crystal; space group; system; functional; remark; result
CH3(a) → CH2(a) + H(a) on the Cu(111) facet; -; -; harmonic transition-state theory on r2SCAN+rVV10//rev-vdW-DF2; the same calculation in rev-vdW-DF2 missed its lab check on barriers; "base-10 logarithm of the forward reaction rate constant in s⁻¹ at 200 °C -0.8; base-10 logarithm of the forward reaction rate constant in s⁻¹ at 300 °C 1.5; base-10 logarithm of the forward reaction rate constant in s⁻¹ at 400 °C 3.2; 300 °C reverse rate constant per site at unit coverages, log10(k/s⁻¹) 6.7"
molybdenum (Mo); Im-3m; fully relaxed (110)[1-10] shear deformation; r²SCAN; -; "strain normal to the shear plane at 1.4% shear strain 0.0 %; strain normal to the shear plane at 3.5% shear strain 0.1 %; strain normal to the shear plane at 7% shear strain 0.4 %; strain normal to the shear plane at 10.5% shear strain 1.1 %; strain normal to the shear plane at 14% shear strain 2.1 %; strain normal to the shear plane at 15.8% shear strain 2.9 %"
reaction Mg(OAc)(g) + e⁻ → Mg⁺(g) + OAc⁻(g) + e⁻; -; -; r2SCAN-D4//ωB97X-D3(BJ); not checked against measurements; thermodynamic threshold energy at 0 K 8.09 eV
CO* dissociation to C* and O* on the Al/Sc termination of Al3Sc(111); -; -; RPBE//rev-vdW-DF2; "not checked against measurements; an adsorbed atom has sunk below the surface"; ΔE_r (each adsorbed species calculated separately) -1.82 eV
wurtzite ZnO with 8.33% Ca on the cation sublattice; -; (0001)-oriented film at +2% biaxial strain, single Zn44Ca4O48 special quasirandom structure; r2SCAN+rVV10; -; "ECN(Zn) 4.0; mean Zn bond length 1.984 Å; ECN(Ca) 4.2; mean Ca bond length 2.225 Å; ECN(O) 3.9; mean O bond length 1.993 Å"
amorphous SiO2 surface at a coverage of 4.1 Si-CH3 groups per nm²; -; "surface O atom (bonded to Si, and to O of the adsorbate; 1.5 Å below the adsorbate-free surface's top heavy atom) beside adsorbed atomic O, coverage 0.69 × 10¹⁴ cm⁻²"; HSE06 ΔSCF on r2SCAN+rVV10 geometries; "its lab check passed, but had no case like this; one small patch, and a learned potential made the glass; at best metastable, as a reacted form is lower; a bond of the surface opens; less sure, as electrons probably drifted into a level that the hole pulls down"; "BE(O 1s) relative to E_vac of the surface prior to adsorption (single-line experimental calibration) 538.17 eV; O 1s binding energy shift relative to the substrate peak 0.89 eV"
amorphous In-Ga-Zn oxide (In:Ga:Zn = 4:1:1); -; mean spectrum of 8 random O atoms, defect-free, quenched sample 3, 1 eV broadening, energy scale calibrated to ZnO's measured peak; LAK with a full core hole on r2SCAN geometries; "not checked against measurements; a learned potential made the glass"; "maximum cross-section σ_max of the 1st of 2 O K-edge absorption peaks 0.97 Mb; σ_peak (O K-edge, 2nd of 2 peaks) 0.69 Mb"
4H-SiC(000-1) with H on all other sites; -; "reaction C2H2(g) → C2H2* (addition to dangling bonds; one C atom bonds to each site) at two neighbouring top atoms (bare C and bare C), 0.98 nm² surface cell"; r2SCAN+rVV10; its electronic state is in doubt; "zero-point energy correction to the activation energy from the adsorbed state -0.01 eV; ZPE correction to the transition state energy, referenced to the separated reactants 0.01 eV"
two-atom system of uncharged Ca and La in free space; -; lowest-lying state found, measured from the free-atom dissociation limit; scalar-relativistic ωB97M-V; not checked against measurements; "E_int at R = 1.2 Å 82.15 eV; E_int at R = 1.3 Å 57.09 eV; E_int at R = 1.4 Å 40.53 eV; E_int at R = 1.5 Å 28.64 eV; E_int at R = 1.6 Å 20.27 eV; E_int at R = 1.8 Å 10.03 eV"
SiCl_ads → Cl_ads + Si_ads step on the Si-terminated Mo3Si(110) surface; -; -; harmonic transition-state theory on optB88-vdW//rev-vdW-DF2; the same calculation in rev-vdW-DF2 missed its lab check on barriers; "base-10 logarithm of the forward reaction rate constant in s⁻¹ at 200 °C 9.6; base-10 logarithm of the forward reaction rate constant in s⁻¹ at 300 °C 10.1; base-10 logarithm of the forward reaction rate constant in s⁻¹ at 400 °C 10.5; 300 °C reverse rate constant per site at unit coverages, log10(k/s⁻¹) 9.4"
amorphous Ga-Zn oxide (Ga:Zn = 1:5); -; "O atom (neighbours Zn at 1.93 Å (which has 4 O), Zn at 1.94 Å (4 O), Zn at 1.96 Å (4 O), Zn at 2.06 Å (5 O); 3.55 Å from the defect) at an O vacancy (charge 0; the missing O was bonded to 4 Zn; nearest metals Zn at 1.5 Å, Zn at 1.6 Å, Zn at 2.3 Å, Zn at 2.4 Å and Zn at 3.6 Å)"; r2SCAN ΔSCF; "not checked against measurements; a learned potential made the glass"; O 1s XPS binding energy shift vs. the mean over O atoms in the defect-free film -0.47 eV
gaseous ZrCl2Br2⁺; -; doublet, cation of: dibromodichlorozirconium; ωB97X-D3(BJ); -; "center–ligand internuclear distance R(Zr–Cl) 2.263 Å; center–ligand internuclear distance R(Zr–Br) 2.532 Å; Br–Zr–Br angle 71 deg; angle Br-Zr-Cl 116 deg; Cl–Zr–Cl angle 115 deg"